DFT results

Calculations on the point defect Si$_\text{Pd}^{0}$ (3-fold site) in Pd$_2$PtRu$_3$Si$_3$ (Pm) (supercell size: 36 atoms) with rev-vdW-DF2 (remark: doubtful: the cell, or its vacuum, may be too small for this result) yield an electronic DOS in a window of about ±0.4 eV centered on the Fermi energy of 0.659 states/eV per atom.

Calculations on Y6AsSe5 (C2/m) with optB88-vdW yield an electronic DOS in a window of about ±0.4 eV centered on the Fermi energy of 0.467 states/eV per atom.